Simulation summary

compound & symmetry & case & method & remark & result & lab value \\
\hline
double perovskite AlNbO$_6$Sr$_2$ & - & - & GGA-PBEsol & without LO-TO splitting & maximum zone-center phonon frequency (no LO-TO splitting) 839 cm⁻¹ & - \\
Al$_2$PtRh & #123 & - & optPBE-vdW & - & theoretical E$_g$ 0.0 eV & - \\
InAl2NP2 & I-4m2 & - & r²SCAN & - & heat of formation -0.6 eV per atom & - \\
O$_5$Ta$_2$ & #12 & - & GGA-PBEsol & - & Θ$_D$ (elastic) 260.9 K & - \\
AlSe & R-3m & - & r²SCAN & doubtful: it includes the strain energy of another functional's geometry & energy relative to the R3m phase 4.78 meV atom⁻¹ & - \\
GeTiZr & #129 & - & GGA-PBEsol & - & lowest zone-centre optic mode frequency (negative when imaginary) 119.8 cm⁻¹; phonon-limited basal-plane resistivity at 300 K 26.53 μΩ cm; c-axis electron-phonon resistivity at 300 K 92.10 μΩ cm; dimensionless electron–phonon coupling λ$_{el}$-ph 0.404; electron MFP at 300 K 3.716 nm & - \\
O$_3$W & #113 & (001) plane strained biaxially by -1.5% & B3LYP & - & theoretical smallest direct gap 2.534 eV & unstrained O3W (P21/c): smallest direct gap 3.5 eV (direct optical gap, photoelectrochemical) \\
La2Ag2O5 & C2/m & at 4 GPa & r²SCAN+D3(BJ)+SOC & - & density of electronic states g(E) within roughly 0.2 eV on either side of the Fermi level 0.262 states/eV per atom & - \\
GeSeSnTe & #11 & - & rVV10 & - & electron effective mass 0.19 mₑ & - \\
AlCs$_2$F$_6$Li & #164 & - & PET-MAD-S 1.6 (machine-learned potential) & - & volume per atom 16 Å³ per atom & - \\
MgPPt$_5$ & #123 & - & HSE & without LO-TO splitting & maximum zone-center phonon frequency (no LO-TO splitting) 339 cm⁻¹ & - \\
Pb5SSe2Te2 & R3m & - & HSE12s & - & volume per atom 31 Å³ per atom & - \\
F$_3$NSr$_3$ & #221 & - & WC & - & reciprocal of the direction-averaged inverse hole effective mass 0.545 mₑ & - \\
Be$_2$CdTe$_4$Zn & #82 & - & GGA-PBEsol & - & lowest zone-centre optic mode frequency (negative when imaginary) 55.07 cm⁻¹; mean clamped-ion dielectric constant 8.313; directionally averaged lattice thermal conductivity κ$_L$ at 300 K 9.197 W/(m K); κ$_L$ (⊥ c, 300 K) 9.656 W/(m K); c-axis lattice thermal conductivity at 300 K 8.279 W/(m K); average κ$_L$ at 300 K (isotopically pure) 9.558 W/(m K) & - \\
MoSnS4 & I-4 & on the lattice of HfSnS4 & SOGGA11-X & doubtful & theoretical E$_g$ 1.1 eV & - \\
Ag$_3$PS$_4$ & #121 & - & r²SCAN+SOC & doubtful: it includes the strain energy of another functional's geometry & heat of formation -0.3 eV per atom & - \\
Pd$_2$Sc$_3$Zn & #123 & - & optB88-vdW & - & theoretical E$_g$ 0.0 eV & - \\
AlInSb$_2$ & #160 & -0.8% [11-20] uniaxial strain & HSE & - & lowest zone-centre optic mode frequency (negative when imaginary) 32.53 cm⁻¹ & - \\
MgHgTh2N4 & Pmm2 & - & revM11 & - & theoretical E$_g$ 5.0 eV & - \\
FeMn2CoAl2 & I4/mmm & - & MACE-MPA-0 (machine-learned potential) & - & aggregate shear-wave velocity V$_S$ 3.485 km/s; Θ$_D$ (elastic) 501.7 K & - \\
rutile O$_2$Ti & #136 & under +5.4% shear between [110] and [001] & LC-ωPBE & - & theoretical smallest direct gap 8.732 eV & unstrained O2Ti (rutile, P42/mnm): smallest direct gap 3.2 eV \\
CdSSeZn & #25 & - & Stillinger-Weber (force field) & - & volume per atom 24 Å³ per atom & - \\
In$_3$ScSe$_6$ & #146 & - & GGA-PBEsol & - & lowest zone-centre optic mode frequency (negative when imaginary) 51.15 cm⁻¹ & - \\
BIn$_2$LaPt$_2$ & #123 & - & HSE & - & theoretical E$_g$ 0.0 eV & - \\